DFT results

Compound, System, Theory, Remark, Result
interstitial O in amorphous In-Ga-Zn oxide (In:Ga:Zn = 1:1:2), mean over sites, r²SCAN + transition-state theory, a learned potential made the glass; not checked against measurements; it may sooner change its charge at most sites; a lower hop is often missed, "lg of the lowest-barrier O-O bond exchange rate to another O pair in s⁻¹, charge 0, at 100 °C -0.4; lg of the lowest-barrier O-O bond exchange rate to another O pair in s⁻¹, charge 0, at 250 °C 3.5; lg of the lowest-barrier O-O bond exchange rate to another O pair in s⁻¹, charge 0, at 400 °C 5.7"
H_i in a-In-Hf-Zn-O (In:Hf:Zn = 3:1:2), mean over sites, r²SCAN + transition-state theory, "a learned potential made the glass; not checked against measurements; leaves out hops that are too fast for the theory, which lowers the mean", "order of magnitude (log10) of the per-second rate at which the proton moves to another O by its lowest-barrier hop at 400 °C, charge state +1 8.6"
O_i in a-In-Ga-O (In:Ga = 3:1), mean over sites, r²SCAN + transition-state theory, "a learned potential made the glass; not checked against measurements; it may sooner change its charge at some sites; a lower hop is often missed; leaves out hops that are too fast for the theory, which lowers the mean", "log10 of the lowest-barrier hop rate per second, charge -2, spare oxide ion moving on, at 100 °C 2.0; log10 of the lowest-barrier hop rate per second, charge -2, spare oxide ion moving on, at 250 °C 5.2; log10 of the lowest-barrier hop rate per second, charge -2, spare oxide ion moving on, at 400 °C 7.0"
H_i in a-In-Ga-Zn-O (In:Ga:Zn = 2:2:1), mean over sites, r²SCAN + transition-state theory, "a learned potential made the glass; not checked against measurements; leaves out hops that are too fast for the theory, which lowers the mean", "order of magnitude (log10) of the per-second rate at which the proton moves to another O by its lowest-barrier hop at 250 °C, charge state +1 7.2; order of magnitude (log10) of the per-second rate at which the proton moves to another O by its lowest-barrier hop at 400 °C, charge state +1 8.5"
F_i in a-In-Ga-Zn-O (In:Ga:Zn = 3:1:1), mean over sites, HSE06 + transition-state theory with r²SCAN prefactors, a learned potential made the glass; not checked against measurements; a lower hop is often missed; one hop doesn't show how mobile it is, "log₁₀ of the minimum-barrier F site-to-site hop rate (per s), charge -1, at 100 °C 1.0; log₁₀ of the minimum-barrier F site-to-site hop rate (per s), charge -1, at 250 °C 4.5; log₁₀ of the minimum-barrier F site-to-site hop rate (per s), charge -1, at 400 °C 6.3"
Cl_i in a-In-Zn-O (In:Zn = 1:2), mean over sites, r²SCAN + transition-state theory, a learned potential made the glass; not checked against measurements; a lower hop is often missed; one hop doesn't show how mobile it is, "log₁₀ of the minimum-barrier Cl site-to-site hop rate (per s), charge -1, at 100 °C -2.1; log₁₀ of the minimum-barrier Cl site-to-site hop rate (per s), charge -1, at 250 °C 2.0; log₁₀ of the minimum-barrier Cl site-to-site hop rate (per s), charge -1, at 400 °C 4.3"
an interstitial H2 molecule in amorphous Ga2O3, mean over sites beside voids, HSE06 + transition-state theory with r²SCAN prefactors, a learned potential made the glass; not checked against measurements, "log10(Γ/s⁻¹) of the minimum-barrier H2 → H(metal) + hydroxyl transition, q = 0, T = 100 °C 0.3"
single O2 molecule in an interstitial position in amorphous 1:5 In-Ga oxide, mean over sites beside voids, HISS + transition-state theory with r²SCAN prefactors, a learned potential made the glass; not checked against measurements; only 4 of 8 sites gave a value; it may sooner change its charge at most sites; a lower hop is often missed; one hop doesn't show how mobile it is, "log10 of the per-second rate of O2 relocation over the lowest barrier, 0 charge state, 100 °C -16.4; log10 of the per-second rate of O2 relocation over the lowest barrier, 0 charge state, 250 °C -8.1; log10 of the per-second rate of O2 relocation over the lowest barrier, 0 charge state, 400 °C -3.5"
O vacancy occupied by a single H atom in amorphous In-W-Zn-O (In:W:Zn = 3:1:2), mean over sites, r²SCAN + transition-state theory, a learned potential made the glass; not checked against measurements, "log10 rate constant (s⁻¹) at 100 °C for M–H → M′–H transfer over the lowest barrier, q = +1 -4.6; log10 rate constant (s⁻¹) at 250 °C for M–H → M′–H transfer over the lowest barrier, q = +1 0.3; log10 rate constant (s⁻¹) at 400 °C for M–H → M′–H transfer over the lowest barrier, q = +1 3.0"
an O vacancy holding two H in amorphous InGaZnO4, mean over sites, DD-PBE0 + transition-state theory with r²SCAN prefactors, a learned potential made the glass; not checked against measurements; a larger cell would probably lower r2SCAN's barrier at some sites, "log₁₀(k/s⁻¹), 2 M–H → H2 via the lowest barrier, charge state 0, 250 °C 0.6"
substitutional chlorine impurity (Cl_O) in amorphous In-Ga-Zn-O of composition In:Ga:Zn = 1:3:6, mean over sites, r²SCAN + transition-state theory, a learned potential made the glass; not checked against measurements; a lower hop is often missed; one hop doesn't show how mobile it is, "log₁₀ of the minimum-barrier Cl site-to-site hop rate (per s), charge +1, at 100 °C -2.7; log₁₀ of the minimum-barrier Cl site-to-site hop rate (per s), charge +1, at 250 °C 1.8; log₁₀ of the minimum-barrier Cl site-to-site hop rate (per s), charge +1, at 400 °C 4.4"
interstitial molecular N2 in amorphous In-Ga-Zn-O with In:Ga:Zn of 2:1:2, mean over sites beside voids, r²SCAN + transition-state theory, a learned potential made the glass; not checked against measurements; a lower hop is often missed; one hop doesn't show how mobile it is, "log10 of the per-second rate of N2 relocation over the lowest barrier, 0 charge state, 100 °C -3.5; log10 of the per-second rate of N2 relocation over the lowest barrier, 0 charge state, 250 °C 1.0; log10 of the per-second rate of N2 relocation over the lowest barrier, 0 charge state, 400 °C 3.4"
O_i in a-In-Zn-O (In:Zn = 1:5), mean over sites, HSE06 (relaxed in HSE06) + transition-state theory with r²SCAN prefactors, a learned potential made the glass; not checked against measurements; it may sooner change its charge at most sites; a lower hop is often missed, "log10 of the lowest-barrier hop rate per second, charge -2, spare oxide ion moving on, at 100 °C -2.6; log10 of the lowest-barrier hop rate per second, charge -2, spare oxide ion moving on, at 250 °C 1.9; log10 of the lowest-barrier hop rate per second, charge -2, spare oxide ion moving on, at 400 °C 4.4"
substitutional fluorine impurity (F_O) in amorphous In-Ga-Zn-O of composition In:Ga:Zn = 4:2:3, mean over sites, HSE06 (relaxed in HSE06) + transition-state theory with r²SCAN prefactors, a learned potential made the glass; not checked against measurements; a lower hop is often missed; one hop doesn't show how mobile it is, "log₁₀ of the minimum-barrier F site-to-site hop rate (per s), charge +1, at 100 °C -9.3; log₁₀ of the minimum-barrier F site-to-site hop rate (per s), charge +1, at 250 °C -2.9; log₁₀ of the minimum-barrier F site-to-site hop rate (per s), charge +1, at 400 °C 0.7"
one H captured at an O vacancy in the amorphous phase of In2O3 (cells of 150 atoms), mean over sites, DD-PBE0 + transition-state theory with r²SCAN prefactors, a learned potential made the glass; not checked against measurements; in r2SCAN it would probably ionise first at most sites, "log10 rate constant (s⁻¹) at 100 °C for M–H → M′–H transfer over the lowest barrier, q = +1 -3.7; log10 rate constant (s⁻¹) at 250 °C for M–H → M′–H transfer over the lowest barrier, q = +1 1.1; log10 rate constant (s⁻¹) at 400 °C for M–H → M′–H transfer over the lowest barrier, q = +1 3.8"
an O vacancy holding one H in amorphous In-Sn oxide (In:Sn = 5:1), mean over sites, r²SCAN + transition-state theory, a learned potential made the glass; not checked against measurements; in r2SCAN it would probably ionise first at some sites, "log10(k/s⁻¹) for the lowest-barrier M–H → hydroxyl conversion at 100 °C, q = +1 -1.2; log10(k/s⁻¹) for the lowest-barrier M–H → hydroxyl conversion at 250 °C, q = +1 2.9; log10(k/s⁻¹) for the lowest-barrier M–H → hydroxyl conversion at 400 °C, q = +1 5.3"